First-principles data

When a free-standing (001) film of 6 cation layers cut from polar orthorhombic (Pca21) ZrO2 (polar axis c, 1×2 cell, with 2 × (OH⁻ added on the positive face and H⁺ added on the negative face), doped with 2 Lu for Zr and 1 O vacancy per 53 Å² cell, dopants in the middle layers) is calculated with LDA on r2SCAN+rVV10 geometries (remark: not checked against measurements; the doped film is only metastable; includes a rearrangement of a face), the solution energy (taking up bixbyite Lu2O3 and giving off monoclinic ZrO2) is -0.060 eV per Lu.